DFT results

Formula	Case	Theory	Remark	Result
amorphous indium gallium tin oxide (In:Ga:Sn = 4:1:1 in atomic ratio) with interstitial hydrogen	sample #1, 155 atoms	HSE06 + transition-state theory with r²SCAN prefactors	a learned potential made the glass; the activation energy is too high, to judge by measurements on In-Ga-Zn oxides	log10 of the defect's diffusivity in cm²/s (charge +1, at 100 °C) -18.4; log10 of the defect's diffusivity in cm²/s (charge +1, at 200 °C) -14.8; log10 of the defect's diffusivity in cm²/s (charge +1, at 300 °C) -12.6; log10 of the defect's diffusivity in cm²/s (charge +1, at 400 °C) -11.0
Sb_n (n = 4) on O-precovered Ru(0001) (¼ ML O in hcp hollows, 2×2 periodicity)	minimum-energy configuration found, non-reacted with the surface	RPBE	the same calculation in r2SCAN+rVV10 missed its lab check; rests on an intact structure that is metastable against reacting with the surface	energy to split into adsorbed clusters of 2 and 2 atoms -0.37 eV
OH⁻ etching of the Si-H bond of the Si(CH₃)₃-H cluster (model for H-rich SiC or SiCO) in water	associative pathway, 3 additional explicit waters, etchant concentration 1 mol/L	ωB97M-V/SMD//B3LYP-D4	this method missed its lab check	gas-phase electronic part of the Gibbs energy barrier at 25 °C -2.8 kJ/mol; continuum solvation part of the Gibbs energy barrier at 25 °C 31.3 kJ/mol; zero-point part of the Gibbs energy barrier at 25 °C 5.4 kJ/mol; thermal enthalpy part of the Gibbs energy barrier at 25 °C 2.1 kJ/mol; entropic (-TΔS) part of the Gibbs energy barrier at 25 °C 44.4 kJ/mol
α-AlF₃	Ca on the Al site, chemical potentials referenced to the elemental phases	rev-vdW-DF2 with HSE06 band edges	not converged with the cell's size; not checked against measurements	formation energy with Fermi level in mid gap 1.60 eV; most stable charge with Fermi level in mid gap -1 e